Simulation summary

| crystal | space group | system | theory | remark | substitution energy [eV] |
|---|---|---|---|---|---|
| RbAgZnSe2 | C2/m, monoclinic | Ag-site Cd, on 1 of 6 sublattice sites | SOGGA11 | doubtful: it includes the strain energy of another functional's geometry | 0.85 |
| Hf3CrAl2C2 | P3m1, trigonal | C-site Si (next to 3 Cr and 3 Hf), on 1 of 8 sublattice sites | DFT-PBEsol | - | 0.66 |
| HfTaVSi6 | P2, monoclinic | Ta-site Sc, on 1 of 4 sublattice sites | MS-B86bl | doubtful: it includes the strain energy of another functional's geometry | 0.74 |
| Y2RuNiGa4 | Amm2 | La substituting for Y (next to 10 Ga and 3 Ni), 1 in 8 | DFT-r2SCAN | - | 0.44 |
| ordered Hg0.5Zn0.5S | I-42d, tetragonal | Zn-site Ga, on 1 of 8 sublattice sites | DFT-HSE06 | doubtful: it includes the strain energy of another functional's geometry | 1.14 |
| Hf2CSn | R-3m | Y substituting for Hf, 1 in 14 | DFT-HSE06 | - | 0.00 |
| CaH2PbO2Br2 | Cm, monoclinic | Br-site Te (site 2 of 2), on 1 of 8 sublattice sites | DFT-r2SCAN | - | 3.02 |
| layered perovskite Sr2RuO4 | - | O-site P (next to 1 Ru), on 1 of 20 sublattice sites | DFT-r2SCAN | - | 5.46 |